SevenNet-l3i5 (machine-learned potential) run on MnSe3Th (space group Cmcm) (remark: not the ground state) finished: K_0 = 73 GPa